When the reaction Ru(cymene)(chd) → Ru(cymene)* + chd* (with further changes of bonds; Ru(cymene)(chd) = (1,3-cyclohexadiene)(p-cymene)ruthenium) on clean (001) surface of C54-TiSi2 (1.57 nm² supercell) is calculated with r2SCAN+rVV10 (remark: not checked against measurements; the slab has a lower form), the reaction energy (from the separated reactants to the adsorbed products) is -3.88 eV. We ran HISS on Zn on Si's site in β-Si3N4 (P63/m) (net spin 1 μB at charge +1 and 2 μB at charge 0) (remark: the spin is unsure; a lower electronic state was found; one vibration describes it poorly; from an extrapolated curve; such values missed their lab check) and found that its Huang Rhys factor (charge +1, from the geometry of charge 0) is 19. When Si–N bond cleavage in the silicon nitride cluster model Si(NH2)3-N(SiH3)2 by HF with H3PO4 in aqueous solution (associative mechanism, 3 additional explicit waters, preformed etchant complex at 1 mol/L) is calculated with B3LYP-D4/C-PCM (remark: this method missed its lab check; probably overstates the barrier, as another protonated group would leave first; ωB97M-V's Si-N barriers are far below those from measured etch rates), the Gibbs energy rise at 25 °C (between the two points that set ωB97M-V's barrier) is 119.6 kJ/mol. When the reaction TaH(Cp)* → TaH* + (Cp)* on Si-terminated TaSi2(10-12) is calculated with optB88-vdW//rev-vdW-DF2 (remark: this method puts whole depositions too far uphill; the surface itself rearranges), the reaction energy (each species adsorbed separately) is 2.32 eV. We ran optB88-vdW//rev-vdW-DF2 on cyclo-C(CH2CH3)CH2CH2CH2CH_ads at the Ru(0001) surface (remark: the same calculation in rev-vdW-DF2 missed its lab check on binding energies) and found that its harmonic free energy of adsorption at 10 Pa (200 °C) is -0.18 eV, its harmonic free energy of adsorption at 10 Pa (300 °C) is 0.10 eV and its harmonic free energy of adsorption at 10 Pa (400 °C) is 0.39 eV. When a substitutional oxygen atom (O(Ge)) in Ge-I (neutral, O relaxed off-center, defect concentration 1 × 10²⁰ cm⁻³) is calculated with HSE06 (partly with r2SCAN force constants) + T-matrix and Boltzmann transport (remark: the same calculation in r2SCAN missed its lab check; from a small supercell, whose images affect the defect strongly; rough, as an atom is too loosely held to be harmonic; rough, as it relaxed to another structure than r2SCAN's; that move may be an artifact of one k-point; rough, as its distortion may be an artifact of one k-point), the mean phonon-defect scattering rate from the force-constant change alone (0.5 THz) is 5.7 ns⁻¹, the mean phonon-defect scattering rate from the force-constant change alone (1 THz) is 53 ns⁻¹, the mean phonon-defect scattering rate from the force-constant change alone (1.5 THz) is 58 ns⁻¹, the mean phonon-defect scattering rate from the force-constant change alone (2 THz) is 85 ns⁻¹, the mean phonon-defect scattering rate from the force-constant change alone (3 THz) is 98 ns⁻¹ and the mean phonon-defect scattering rate from the force-constant change alone (4 THz) is 91 ns⁻¹. When the band of the bend of CH bonded to two C and Hf (the 5th highest in wavenumber of 6 such; 2 modes per cell) at the reacting site after the step O-H* + O-Hf(C5H5)(NMe2)2* → (O)2Hf(C5H5)(NMe2)* + HNMe2 (earlier: HfCp(NMe2)3 binds at O-H and loses NMe2 as HNMe2) on amorphous SiO2 with a surface OH density of 4.1 nm⁻² (cell area 1.5 nm²) is calculated with rev-vdW-DF2 (remark: not checked against measurements; one small patch, and a learned potential made the glass; the product may have lower forms), the infrared intensity (per cell, field normal to the surface) is 0.6 km/mol. When a Ga atom (bonded to 5 O; 3.96 Å from the defect) at interstitial H (charge -1; as H on metal; nearest metals In at 1.9 Å, In at 2.0 Å, In at 2.2 Å, Zn at 2.9 Å and Ga at 3.2 Å) in amorphous oxide with a metal composition of In:Ga:Zn = 2:2:1 is calculated with LAK on r2SCAN geometries (remark: such values missed their lab check; a learned potential made the glass; usually not the lowest form at this charge), the quadrupole coupling C_Q of ⁷¹Ga is 16.8 MHz. We ran rev-vdW-DF2 on the reaction IrO(CH2CHCH2)* → IrO* + CH2CHCH2* on Ir(211) (remark: this method missed its lab check) and found that its activation barrier from the adsorbed reactant is 0.29 eV. We ran PBEsol + a Boltzmann-Landauer line model on a polycrystalline bcc W interconnect line with a 1 nm nonconducting liner (trench twice as deep as wide, 295 K, diffuse walls, grain length a third of the conductor's width) (remark: not checked against measurements; some of the line model's inputs missed their lab checks) and found that its resistance per length (12 nm wide trench) is 2280 Ω/μm. We ran r2SCAN+rVV10 with PBEsol's Born charges and ε∞ on (La, Al) co-substituted perovskite SrTiO3 (1 La on Sr sites and 1 Al on Ti sites per 4 formula units) (lowest-energy config. found, film: (001), biaxial strain: -1%, SG P2, axes: pseudocubic with a ≤ b, single domain, const. strain, T = 0 K) (remark: this method missed its lab check; for one orientation of the dopants; omits the quantum motion that keeps real SrTiO3 non-polar) and found that its mean static permittivity is 89.0, its static permittivity normal to the film is 68.6, its static permittivity along a is 70.6, its static permittivity along b is 128 and its static permittivity along c is 68.6. We ran r2SCAN on r2SCAN+rVV10 geometries on a surface Hf atom (bonded to 6 O and Cl; 2.9 Å below the surface's top heavy atom; one of 3 alike) of chlorinated monoclinic HfO2(-111), with 2.3 terminal Cl and 6.9 bridging Cl per nm² and found that its Bader charge of Hf (ground state) is 2.62 e and its Bader charge of Hf (with the core hole, counting its charge) is 2.73 e. When an O atom (neighbours Zn at 1.94 Å (which has 3 O), Zn at 2.01 Å (5 O), Zn at 2.01 Å (4 O), Zn at 2.06 Å (4 O); 2.79 Å from the defect) at an O vacancy (charge +1; the missing O was bonded to 4 Zn; nearest metals Zn at 1.8 Å, Zn at 1.9 Å, Zn at 2.4 Å, Zn at 3.0 Å and Zn at 3.1 Å) in amorphous Ga-Zn mixed oxide with a molar Ga-to-Zn ratio of 1:5 is calculated with HSE06 on r2SCAN geometries (remark: not checked against measurements; a learned potential made the glass; this form is never the stable one in HSE06), the isotropic ¹⁷O hyperfine coupling is -41.8 MHz, the principal ¹⁷O hyperfine value (smallest in size) is -32.9 MHz, the principal ¹⁷O hyperfine value (middle in size) is -33.3 MHz and the principal ¹⁷O hyperfine value (largest in size) is -59.3 MHz. When bis(tert-butylimido)bis(dimethylamido)molybdenum adsorbed on a full inhibitor layer of bis(dimethylamino)dimethylsilane (bound by SiMe2(NMe2)2 → SiC6H17N2* + ½ H2; 2.0 per nm²) on bare molybdenum(110) (at a gas pressure of 10 Pa, in a 1.54 nm² simulation cell) is calculated with transition-state theory on r2SCAN+rVV10 (remark: not checked against measurements; with estimated vibrations), the log10 of the equilibrium fractional coverage by the intact molecule, ignoring reactions (250 °C) is -9.3. We ran r2SCAN+rVV10 on the band of the bend of SiH bonded to three C (the highest in wavenumber of 3 such; one mode per cell) at the reacting site after the step SiH4(g) → SiH3* + H* (at two bonded surface atoms (bare Si and bare C)) on otherwise H-saturated 4H-SiC(11-20) surface (cell area 1.1 nm²) (remark: not checked against measurements; the product may have lower forms) and found that its infrared intensity (per cell, field normal to the surface) is 69 km/mol. When silicon at the oxygen position (Si(O)) in ordered Hf0.5Zr0.5O2 (No. 4) (ordered alloy structure, 2a position with a local environment of 2 Zr, 1 Hf and 1 O, site–neighbour distances averaging 2.21 Å) is calculated with DD-RSH-CAM, the highest stable charge is 6 e and the lowest stable charge is -2 e.